{"formula": "CaCuBi", "sg": "P4/nmm", "case": "(0 0 1) surface, t_film = 13.8 Å", "xc": "DFT-r2SCAN", "remark": "doubtful", "DOS near EF (about ±0.2 eV) [states/eV per atom]": 0.064}
{"formula": "Ba2NiCu", "sg": "R3m", "case": "(11-20) surface, t_film = 8.6 Å", "xc": "DFT-PBEsol", "DOS near EF (about ±0.2 eV) [states/eV per atom]": 0.886}
{"formula": "Zr2Sb", "sg": "I4/mmm", "case": "(100) surface, 10.2 Å film", "xc": "DFT-HSE06", "DOS near EF (about ±0.2 eV) [states/eV per atom]": 0.712}
{"formula": "TiCo2Al3", "sg": "P4/mmm", "xc": "DFT-r2SCAN", "DOS near EF (about ±0.2 eV) [states/eV per atom]": 0.479}
{"formula": "TiMo2Al2", "case": "thin (100)-oriented layer, around 10 Å in thickness, indices relative to the ordered structure's axes", "xc": "BEEF-vdW", "DOS near EF (about ±0.2 eV) [states/eV per atom]": 0.732}
{"formula": "Ta3WRu2", "case": "thin (101)-oriented layer, thickness ≈ 9 Å, indexed as {310} in the underlying cubic cell", "xc": "DFT-r2SCAN", "DOS near EF (about ±0.2 eV) [states/eV per atom]": 0.777}
{"formula": "Ta3Nb4Mn", "sg": "P4/mmm", "case": "(1 1 0) surface, t_film = 4.5 Å", "xc": "DFT-PBEsol", "DOS near EF (about ±0.2 eV) [states/eV per atom]": 1.426, "spin polarization near the Fermi level [%]": 0.20, "highest spin moment of any atom [Bohr magnetons]": 0.862}
{"formula": "Mn3FeNi2", "sg": "P4/mmm", "case": "(1 1 0) surface, t_film = 6.0 Å", "xc": "DFT-r2SCAN", "DOS near EF (about ±0.2 eV) [states/eV per atom]": 0.635, "spin polarization near the Fermi level [%]": -51.23, "highest spin moment of any atom [Bohr magnetons]": 3.939}
{"formula": "Nb2RhCo", "sg": "P4/mmm", "xc": "DFT-HSE06", "DOS near EF (about ±0.2 eV) [states/eV per atom]": 0.725}
{"formula": "Ta4SnC2P", "case": "thin (11-20)-oriented layer, around 8 Å in thickness, indices relative to the ordered structure's axes", "xc": "DFT-r2SCAN", "DOS near EF (about ±0.2 eV) [states/eV per atom]": 0.495}
{"formula": "Ag2Zn2Sn", "sg": "P4/mbm", "case": "(1 0 1) surface, t_film = 10.7 Å", "xc": "DFT-PBEsol", "remark": "doubtful", "DOS near EF (about ±0.2 eV) [states/eV per atom]": 0.284}
{"formula": "Ba2SrCa", "sg": "R3m", "case": "(11-20) surface, 8.3 Å film", "xc": "DFT-HSE06", "remark": "doubtful: the cells may differ in a second way, such as a distortion that only some of them made, so their differences needn't come from the stated change", "DOS near EF (about ±0.2 eV) [states/eV per atom]": 1.205}
{"formula": "Zr3TiRh4", "sg": "P4/mmm", "case": "(1 1 0) surface, t_film = 11.0 Å", "xc": "TM", "DOS near EF (about ±0.2 eV) [states/eV per atom]": 0.893}
{"formula": "Ni4CuAl5", "sg": "P4/mmm", "xc": "BEEF-vdW", "DOS near EF (about ±0.2 eV) [states/eV per atom]": 0.366}
{"formula": "U2CrN3", "sg": "Immm", "xc": "TM", "remark": "doubtful", "DOS near EF (about ±0.2 eV) [states/eV per atom]": 0.929, "spin polarization near the Fermi level [%]": 34.39, "highest spin moment of any atom [Bohr magnetons]": 1.334}
{"formula": "Au5Al", "case": "thin (10-10)-oriented layer, thickness ≈ 13 Å, indexed as {11-20} in the underlying hexagonal cell, Ag substituted for the outermost Au", "xc": "DFT-PBEsol", "DOS near EF (about ±0.2 eV) [states/eV per atom]": 0.367}
{"formula": "SrNi2In2", "sg": "C2/m", "xc": "DFT-HSE06", "DOS near EF (about ±0.2 eV) [states/eV per atom]": 0.456}
{"formula": "SrNi2Ge2", "sg": "I4/mmm", "xc": "vdW-DF2", "DOS near EF (about ±0.2 eV) [states/eV per atom]": 0.614}
{"formula": "SrIn2Bi", "sg": "Pmmn", "xc": "r²SCAN+SOC", "DOS near EF (about ±0.2 eV) [states/eV per atom]": 0.364}
{"formula": "IrB", "sg": "P-6m2", "case": "(11-20) surface, 7.5 Å film", "xc": "DFT-PBEsol", "DOS near EF (about ±0.2 eV) [states/eV per atom]": 0.472}
{"formula": "Y3AgZn2", "sg": "P4/mmm", "case": "(1 1 0) surface, t_film = 10.0 Å", "xc": "rMS-RPBEl", "DOS near EF (about ±0.2 eV) [states/eV per atom]": 0.957}
{"formula": "Mg3AuZn2", "sg": "P4/mmm", "case": "(1 1 0) surface, t_film = 9.3 Å", "xc": "WC", "remark": "doubtful", "DOS near EF (about ±0.2 eV) [states/eV per atom]": 0.353}
{"formula": "Rh3Co4", "sg": "R-3m", "xc": "DFT (LDA)", "DOS near EF (about ±0.2 eV) [states/eV per atom]": 1.551, "spin polarization near the Fermi level [%]": -12.98, "highest spin moment of any atom [Bohr magnetons]": 1.666}
{"formula": "BaMgGa3", "case": "thin (100)-oriented layer, thickness of about 14 Å, with substitution of the outermost Ga by Al", "xc": "DFT-HSE06", "DOS near EF (about ±0.2 eV) [states/eV per atom]": 0.390}
{"formula": "W3Si4", "sg": "I4/mmm", "case": "(1 0 0) surface, t_film = 7.9 Å", "xc": "BLYP", "DOS near EF (about ±0.2 eV) [states/eV per atom]": 0.559}
{"formula": "RhNiAl2", "case": "(110) film, about 12 Å thick, with Co for the outermost Al", "xc": "DFT-PBEsol", "DOS near EF (about ±0.2 eV) [states/eV per atom]": 1.109, "spin polarization near the Fermi level [%]": -60.47, "highest spin moment of any atom [Bohr magnetons]": 1.893}
{"formula": "Y7Pd2S2", "case": "(010) film, about 15 Å thick (on the ordered crystal's own axes), with La for the outermost Y", "xc": "DFT-PBEsol", "DOS near EF (about ±0.2 eV) [states/eV per atom]": 1.140}
{"formula": "Mn3P", "sg": "Cmcm", "case": "(0 0 1) surface, t_film = 6.9 Å", "xc": "DFT-r2SCAN", "remark": "not the ground state", "DOS near EF (about ±0.2 eV) [states/eV per atom]": 0.588, "spin polarization near the Fermi level [%]": -24.27, "highest spin moment of any atom [Bohr magnetons]": 4.059}
{"formula": "AgCu3", "sg": "Imma", "xc": "optPBE-vdW", "DOS near EF (about ±0.2 eV) [states/eV per atom]": 0.278}
{"formula": "Y6Ga2Al", "sg": "P-62m", "xc": "DFT-HSE06", "DOS near EF (about ±0.2 eV) [states/eV per atom]": 1.013}
{"formula": "BaPd4B", "sg": "Pnma", "case": "(0 0 1) surface, t_film = 11.9 Å", "xc": "r²SCAN+SOC", "DOS near EF (about ±0.2 eV) [states/eV per atom]": 0.249}
{"formula": "PdAl4Si", "sg": "R-3m", "case": "(11-20) surface, 4.2 Å film", "xc": "mTASK", "remark": "doubtful", "DOS near EF (about ±0.2 eV) [states/eV per atom]": 0.354}